First-principles data

crystal & space group & case & method & remark & result \\
\hline
trigonal Ag$_{2}$LaSrAs$_{2}$ & P$\bar{3}$m1, No. 164 & - & GGA-PBEsol & - & elastic constant C33 73.65 GPa; elastic constant C44 33.99 GPa; Poisson's ratio (Hill average) 0.274; longitudinal speed of sound in a polycrystal 4.048 km/s; transverse speed of sound in a polycrystal 2.259 km/s; elastic Debye temperature 261.0 K \\
TaTiB4 & P6/mmm & - & HSE & - & calculated band gap 0.00 eV \\
monoclinic Ca$_{3}$NF$_{3}$ & P2$_{1}$/m, No. 11 & - & GAM & doubtful: it includes the strain energy of another functional's geometry & formation energy -2.62 eV/atom \\
triclinic NiLaO$_{4}$ & P$\bar{1}$, No. 2 & -1% uniaxial strain parallel to [001] & GGA-PBEsol & - & longest distance from La to its first shell of neighbours 2.552 Å; mean transverse strain 0.377 % \\